Computed values

GaN:Se (P6_3mc, N_Se = 6.1×10²⁰ cm⁻³, substitutional on 1.39% of the N sublattice), without spin-orbit coupling, periodic arrangement of neutral dopant atoms, undoped bulk r2SCAN cell dimensions | TASK on r²SCAN geometries (remark: not checked against measurements) | EF − E_CBM of the pure host at equal electron concentration with a homogeneous compensating background charge 0.947 eV
Si-substituted GaN (P63mc, Ga-site dopant fraction 6.25%, dopant concentration 2.7×10²¹ cm⁻³), without spin-orbit coupling, periodic arrangement of neutral dopant atoms, undoped bulk r2SCAN cell dimensions | DFT-r2SCAN (remark: not checked against measurements) | EF − E_CBM of the pure host at equal electron concentration with a homogeneous compensating background charge 1.897 eV
InGaZnO₄ (space group R3m) doped with 3.1×10²¹ cm⁻³ Si on 25% of the In sites, host crystal with unmixed Ga and Zn layers at its undoped r2SCAN lattice constants, regularly spaced neutral dopants, without spin-orbit effects | HSE06 on r²SCAN geometries (remark: not checked against measurements) | EF − E_CBM of the pure host at equal electron concentration with a homogeneous compensating background charge 2.116 eV
C2/m β-Ga₂O₃ with 4.17% Hf-for-Ga substitution (1.6×10²¹ dopants per cm³), ordered array of neutral impurities, 6 nearest-neighbor O, pure host's r2SCAN lattice, local symmetry Cs, spin-orbit coupling neglected | TASK on r²SCAN geometries (remark: not checked against measurements) | EF − E_CBM of the pure host at equal electron concentration with a homogeneous compensating background charge 1.288 eV
InGaZnO4 (R3m) with W on 11.1% of the Zn sites (1.4×10²¹ cm⁻³), crystal with Ga and Zn in separate layers, periodic array of neutral dopants, at the undoped r2SCAN lattice, site symmetry m, no spin-orbit coupling | DFT-r2SCAN (remark: not checked against measurements) | Fermi level position above the CBM 1.828 eV
3C-SiC (F-43m) with Bi on 6.25% of the Si sites (3.0×10²¹ cm⁻³), periodic array of neutral dopants, at the undoped r2SCAN lattice, no spin-orbit coupling | TASK on r²SCAN geometries (remark: not checked against measurements) | Fermi level position above the CBM 0.970 eV
Zr-doped In₂O₃ (Ia-3, 9.5×10²⁰ cm⁻³, 3.12% of In sites substituted), neutral impurity under periodic boundary conditions, site surrounded by 6 O, site-symmetry group 2, cell held at the undoped r2SCAN lattice, without spin-orbit coupling | TASK on r²SCAN geometries (remark: not checked against measurements; another form is close in energy, and other methods may prefer it) | EF − E_CBM of the pure host at equal electron concentration with a homogeneous compensating background charge 1.119 eV
InGaZnO4 (R3m) with Si on 11.1% of the Ga sites (1.4×10²¹ cm⁻³), crystal with Ga and Zn in separate layers, periodic array of neutral dopants, at the undoped r2SCAN lattice, no spin-orbit coupling | HSE06 on r²SCAN geometries (remark: not checked against measurements) | Fermi level position above the CBM 1.359 eV
ZnO:Si (P6_3mc, N_Si = 5.9×10²⁰ cm⁻³, substitutional on 1.39% of the Zn sublattice), without spin-orbit coupling, periodic arrangement of neutral dopant atoms, undoped bulk r2SCAN cell dimensions | LAK on r²SCAN geometries (remark: not checked against measurements) | EF − E_CBM of the pure host at equal electron concentration with a homogeneous compensating background charge 1.185 eV
GaAs (F-43m) with Sn replacing 1.56% of the Ga atoms (3.4×10²⁰ cm⁻³), without spin-orbit coupling, periodic arrangement of neutral dopant atoms, undoped bulk r2SCAN cell dimensions | TASK on r²SCAN geometries (remark: not checked against measurements; the Fermi level is uncertain; the sampled k-points may miss some valleys) | Fermi level position above the CBM 0.560 eV
crystalline InGaZnO₄ (R3m) containing 7.7×10²⁰ cm⁻³ of substitutional Si on 6.25% of the In positions, host crystal with unmixed Ga and Zn layers at its undoped r2SCAN lattice constants, regularly spaced neutral dopants, without spin-orbit effects | TASK on r²SCAN geometries (remark: not checked against measurements) | electron Fermi energy (EF − Ec) from the unperturbed host band structure at the same carrier concentration 0.918 eV | rigid-band DOS at EF of the host at the same n-type carrier concentration 1.5e+21 per eV per cm³
H-substituted ZnO (P63mc, O-site dopant fraction 2.78%, dopant concentration 1.2×10²¹ cm⁻³), neutral dopant in a 3m configuration, repeated periodically, cell clamped at the dopant-free r2SCAN lattice, SO coupling ignored | DFT-r2SCAN (remark: not checked against measurements; another form is close in energy, and other methods may prefer it) | Fermi level position above the CBM 0.982 eV